Calculated properties

## bare (001) surface of C54-TiSi₂, surface Ti atom (bonded to H and 7 Si, and to C of the adsorbate; level with the adsorbate-free surface's top heavy atom) beside intact adsorbed SiMe3(NHSiMe3), coverage 0.64 per nm²
r2SCAN ΔSCF on r2SCAN+rVV10 geometries results
remark: its lab check passed, but had no case like this; the thin slab distorts; the surface is metastable, as it has a lower form; a bond of the surface opens
XPS chemical shift of Ti 2p3/2 from the substrate component: 0.57 eV
initial-state contribution to the Ti 2p3/2 core-level shift relative to the substrate peak: 0.96 eV
ΔBE_final(Ti 2p3/2) vs. substrate peak: -0.39 eV

## the reaction SiCl4* → SiCl3* + Cl* on Ru(0001)
rev-vdW-DF2 results
remark: this method missed its lab check
activation energy (Ea) relative to the adsorbed reactant state: 0.30 eV
saddle-point energy with respect to the gaseous reactant: -0.31 eV

## gas-phase reaction GaCl2(OH) → GaCl2 + OH
CCSD(T)//PBE0-D3(BJ) results
remark: not checked against measurements
bond dissociation energy at 298 K (as an enthalpy): 423.1 kJ mol⁻¹

## missing O atom with F added, near the boundary of amorphous HfO₂ on amorphous InGa₃Zn₂O₈, 5.8 Å into the amorphous HfO2 from interface 1
DFT-r2SCAN results
remark: one site in one model; a lower structure may be missing; not checked against measurements
E_bind of F (isolated-atom reference, positive = stable against loss of the atom), EF at the amorphous InGa₃Zn₂O₈ VBM: 3.38 eV
E_bind of F (isolated-atom reference, positive = stable against loss of the atom), EF at mid-gap of amorphous InGa₃Zn₂O₈: 4.23 eV
Eb(F) at EF = EC of a-InGa₃Zn₂O₈ (vs. free F atom, Eb > 0 means bound): 5.09 eV

## amorphous Al2O3 with 7.2 OH per nm², reaction WF6 → WF5* + F* at a full inhibitor layer of bis(dimethylamino)dimethylsilane (bound by SiMe2(NMe2)2 + H* → SiC4H12N* + C2H7N; 1.8 per nm²), 1.11 nm² cell
HSE06-D3(BJ)//r2SCAN+rVV10 results
remark: not checked against measurements; a product has no bond to the surface, and might desorb; a surface atom is drawn up, over an unknown barrier; one patch of a glass that a learned potential made; other bonds change too; the slab has a lower form
ΔE, separated reactants → adsorbed products: -2.36 eV

## amorphous In-Ga-Mg oxide (In:Ga:Mg = 1:1:1)
DFT-r2SCAN results
remark: a learned potential made the glass; not checked against measurements
average Bader charge of In: 1.92 e
average Bader charge of Ga: 1.93 e
average Bader charge of Mg: 1.75 e
average Bader charge of O: -1.40 e

## amorphous In-Ga-Zn oxide (In:Ga:Zn = 1:2:1), Zn atom (neighbours O at 1.91, 1.95 and 2.00 Å; H at 1.70 Å; nearest metal Ga at 2.85 Å; 1.7 Å from the defect) at an O vacancy holding one H (charge +1; as H on metal; the missing O was bonded to 1 Ga and 3 Zn; nearest metals Zn at 1.7 Å, Zn at 1.9 Å, Zn at 2.1 Å, Ga at 2.7 Å and In at 3.5 Å)
HSE06 ΔSCF on r2SCAN geometries results
remark: not checked against measurements; a learned potential made the glass; without the cell's charged background, about 0.2 eV higher per unit of positive charge
XPS chemical shift ΔEb of the Zn 2p level relative to its mean in the defect-free film: 0.32 eV

## a-InGaZnO₄ at a low density of 5.24 g/cm³, O atom (bonded to 2 In, 1 Ga and 1 Zn; 3.69 Å from the defect) at interstitial H (charge +1; as a hydroxyl; nearest metals In at 2.6 Å, In at 2.7 Å, Ga at 3.0 Å, Ga at 3.1 Å and Zn at 3.1 Å)
DFT-r2SCAN results
remark: such values missed their lab check; a learned potential made the glass
C_Q(¹⁷O): 1.91 MHz
asymmetry parameter of the nuclear quadrupole interaction: 0.60